DFT results

crystal & case & functional & remark & lattice thermal conductivity at 300 K (1e17 defects/cm³) [W/(m K)] & lattice thermal conductivity at 300 K (1e18 defects/cm³) [W/(m K)] & lattice thermal conductivity at 300 K (1e19 defects/cm³) [W/(m K)] & lattice thermal conductivity at 300 K (1e20 defects/cm³) [W/(m K)] & lattice thermal conductivity at 300 K (1e21 defects/cm³) [W/(m K)] \\
\hline
3C-SiC & Be substitutional on Si ($\mathrm{Be_{Si}}$), -1 charge state with 1 unpaired e⁻, excluding scattering by free carriers & HSE06 (partly with r2SCAN force constants) + T-matrix and Boltzmann transport & the same calculation in r2SCAN missed its lab check on dopants that give free carriers; the defect's scattering is probably a little low; leaves out scattering by the defect's spin or reorientation; may not be converged in the phonon mesh; from a small supercell, whose images affect the defect strongly & 541 & 534 & 484 & 300 & 122 \\
diamond (C) & Cl at an interstitial site ($\mathrm{Cl_{i}}$), q = -1, without phonon-carrier scattering & PBEsol (partly with r2SCAN force constants) + T-matrix and Boltzmann transport & the same calculation in r2SCAN missed its lab check on dopants that give free carriers; from a small supercell, whose images affect the defect strongly & 2300 & 2150 & 1480 & 595 & 212 \\